DFT results

[PET-OMat-S (machine-learned potential)] RhCo2 (P-3m1), (11-20) slab, film thickness 3.9 Å: surface energy per unit area = 2.3 J m⁻²
[DFT (PBE)] NiSi, (001) surface slab, ca. 8 Å thick: DOS within ~0.2 eV of E_F = 0.433 states/eV per atom
[PBE+D3(BJ)] In4Ga2Se5S (Cm): directional harmonic mean hole mass ⟨1/m_h*⟩⁻¹ = 0.168 m₀
[r2SCAN meta-GGA] PbSb2O6-type SrSb2O6, (11-20) slab, film thickness 5.4 Å: ionization potential = 6.9 eV
[LAK] TaP2 (C2/m), (100) slab, film thickness 15.4 Å (remark: doubtful: it includes the strain energy of another functional's geometry): surface energy per unit area = 2.4 J m⁻²
[r2SCAN meta-GGA] GaAlN2 (P3m1), substitutional C impurity at the N site (next to 3 Al and 1 Ga), substitution level 1/18: total magnetic moment per cell = 1 Bohr magnetons, maximum local spin moment = 0.260 Bohr magnetons
[DFT (PBE)] Ca4PAsI2 (C2/m), (010) slab, film thickness 8.7 Å: surface energy per unit area = 0.6 J m⁻²
[AM05] SrMgSeTe (R3m), (11-20) slab, film thickness 4.3 Å: surface energy per unit area = 0.4 J m⁻²
[PBE+D3(BJ)] W2S3Se (Cm), sheet, 2 layers: cleavage energy = 0.6 J m⁻²
[DFT (PBEsol)] SrCa4 (I4/m): volume = 43 Å³ per atom
[PBE+U] tetragonal rutile VO2, (100) slab, film thickness 4.6 Å: spin polarization around the Fermi energy = 100 %, maximum local spin moment = 1.128 Bohr magnetons
[DFT-LDA] CdZnSSe (P3m1), (11-20) slab, film thickness 6.0 Å: ionization potential = 6.0 eV
[DFT (PBEsol)] Nb4CN3 (P-3m1), neutral vacancy on the C sublattice, vs. pure elements, 32 atoms/cell: formation enthalpy = 1.7 eV
[DFT (PBE)] Nb2WMo2 (R-3m): DOS within ~0.2 eV of E_F = 0.526 states/eV per atom
[DFT (PBEsol)] Sb2SSeTe, neutral vacancy on the Te sublattice (6-fold site) in a sheet, vs. pure elements, 20 atoms/cell: formation enthalpy = 1.5 eV
[r2SCAN+D3(BJ)] Na3Li5Se4 (P-43m): incompressibility = 33 GPa
[DFT (PBE)] In4GaAlP6 (Pm), substitutional As impurity at the P site (next to 2 Ga and 2 In), substitution level 1/12: computed max. energy gap near E_F = 0.752 eV, computed energy gap between occupied and unoccupied states = 0.752 eV
[DFT (PBE)] delta1-MoN, (11-20) slab, film thickness 4.3 Å: DOS within ~0.2 eV of E_F = 0.748 states/eV per atom
[rVV10] Tl2O (R-3m), 2D form, 4-layer: average electron effective mass = 0.39 m₀
[PET-OMAD-S (machine-learned potential)] Mo3GeSi5 (Fmm2), substitutional Al impurity at the Si site (next to 3 Ge, 5 Mo and 2 Si), substitution level 1/15: ΔE_sub = 0.2 eV
[DFT (PBEsol)] Sc2CN (P4/mmm): D_calc = 4.076 g/cm3, ⟨d_NN⟩ = 2.275 angstrom, mean separation ⟨d⟩ between nitrogen and its 6 closest neighbors = 2.277 angstrom, mean separation ⟨d⟩ between carbon and its 6 closest neighbors = 2.277 angstrom
[DFT (PBEsol)] LiAlS2 (P3m1), (11-20) slab, film thickness 11.3 Å: surface energy per unit area = 0.3 J m⁻²
[DFT (PBEsol)] ThAu (Cmcm), under +1.5% of biaxial strain in the (001) plane: length of lattice vector a = 3.839 angstrom, lattice parameter b = 11.88 angstrom, unit-cell edge length c = 4.454 angstrom
[PBEsol+D3(BJ)] In2PAs (Cm), substitutional Se impurity at the P site, -1.5% (10-10) biaxial strain ({211} of the parent cubic lattice), 11.1% Se-doped: computed energy gap between occupied and unoccupied states = 0.000 eV
[DFT (PBEsol)] m-ZrO2 (remark: doubtful: it includes the strain energy of another functional's geometry): formation energy per atom = -3.5 eV per atom [expt.: formation enthalpy = -1080 kJ/mol (monoclinic, 298 K)]
[DFT (PBEsol)] Si3Ge2Sn (P3m1), substitutional Sb impurity at the Sn site, substitution level 1/4: computed max. energy gap near E_F = 0.208 eV, computed energy gap between occupied and unoccupied states = 0.000 eV
[DFT-LDA] GeBi2Te4 (R3m), 2D form, 1L (remark: doubtful): ionization potential = 5.5 eV
[revPBE+D3(BJ)] InGa3Se4 (P3m1), substitutional Pb impurity at the In site, substitution level 1/4 (remark: doubtful: the moment doesn't fit the electron count, so bands are partly filled on this k-mesh): total magnetic moment per cell = 0.667 Bohr magnetons, maximum local spin moment = 0.133 Bohr magnetons
[AM05] WZ AlAs: computed max. energy gap near E_F = 1.672 eV, computed energy gap between occupied and unoccupied states = 1.672 eV [expt.: AlAs (cubic, F-43m): band gap = 2.16 eV (indirect)]
[DFT-LDA] Rh2Al9 (P2_1/c), (001) slab, film thickness 13.0 Å (remark: doubtful: it includes the strain energy of another functional's geometry): surface energy per unit area = 1.9 J m⁻²
[HSE06 hybrid DFT] Zn2SSe (R3m), (11-20) slab, film thickness 7.8 Å: ionization potential = 6.5 eV
[PBE+D3(BJ)] WO2 (R3m), 2D form, 4-layer: electron affinity (EA) = 5.0 eV